DFT results

Within GGA-PBEsol, CsTi3Bi5 (space group P6/mmm) is found to have a density of 8.17 g/cm³ and an electronic density of states at the Fermi level N(E_F) of 0.49 per eV per atom.
Within r²SCAN, lithium metaborate (space group Pna2₁) is found to have an orientationally averaged coefficient of linear thermal expansion α_L at 300 K from fully quasiharmonic r²SCAN calculations of 7.1 ×10⁻⁶ K⁻¹ and an absolute ratio of negative- to positive-Grüneisen mode contributions to thermal expansion at 300 K, calculated with r²SCAN of 1 %.